Calculated properties

the reaction Ti(CH3CH(CH3)O)2(NH)* + H* → Ti(CH3CH(CH3)O)(NH)* + CH3CH(CH3)OH* on N/Ti-terminated TiN(100) by r2SCAN+rVV10//rev-vdW-DF2 (remark: the same calculation in rev-vdW-DF2 missed its lab check; the saddle is only one stage's, and another may be higher; DFT didn't follow the whole path) => activation barrier from the separately adsorbed reactants 1.69 eV
gas-phase dissociative electron attachment e⁻ + RuCp(SiH3)(CO)2 → RuCp(CO)2 + SiH3⁻ by ωB97M-V//ωB97X-D3(BJ) (remark: not checked against measurements) => thermochemical threshold energy at 0 K 1.70 eV
non-crystalline Al₂O₃ with 7.2 surface OH groups per square nanometer, reaction O-H* + MoO2Cl2 → O-MoO2Cl* + HCl at a full inhibitor layer of acetylacetone (enol) (bound by Hacac + OH* → C5H7O2* + H2O; 3.6 per nm²), less one molecule per cell,, 1.11 nm² supercell by HSE06-D3(BJ)//r2SCAN+rVV10 (remark: not checked against measurements; one patch of a glass that a learned potential made; the slab has a lower form) => reaction energy (from the separated reactants to the adsorbed products) -1.03 eV, reaction energy (from the separated reactants to the separated products) -0.91 eV
a-Ga-Zn-O (cation ratio Ga:Zn = 1:2), Ga atom (neighbours O at 1.80, 1.82 and 1.87 Å; H at 1.69 Å; nearest metal Zn at 3.08 Å; 1.69 Å from the defect) at an O vacancy holding two H (charge +2; as one H on metal and a hydroxyl; the missing O was bonded to 2 Ga and 1 Zn; nearest metals Ga at 1.8 Å, Ga at 1.9 Å, Zn at 2.3 Å, Zn at 2.7 Å and Zn at 3.6 Å) by r2SCAN ΔSCF (remark: not checked against measurements; a learned potential made the glass; without the cell's charged background, about 0.2 eV higher per unit of positive charge) => core-level Ga 2p binding-energy shift (relative to its element's mean in the defect-free film) 0.94 eV